Computed values

PET-OMAD-S (machine-learned potential) predicts that LuScIn4S8 (space group C2/m) (-2% biaxial strain in the (010) plane) has a volume of 23.2 Å³ per atom.
rVV10 predicts that SnMo3Se2Te6 (space group P3m1) has a volume of 26.8 Å³ per atom.
DFT (PBEsol) predicts that cubic SrF2 (space group Fm-3m) (+3% shear strain between [001] and [110]) has a lowest zone-center optical phonon frequency (negative if imaginary) of 204.9 cm^-1, a lattice thermal conductivity at room temperature, averaged over x, y and z of 7.683 W/mK and an average lattice thermal conductivity of the isotopically pure crystal at room temperature of 7.694 W/mK. In experiments on SrF2 (Fm-3m), the thermal conductivity is 8 W/(m K) (undoped).
DFT (PBEsol) predicts that AsBr5ClMgRb (space group P1, no. 1) has an enthalpy of formation of -1.27 eV per atom.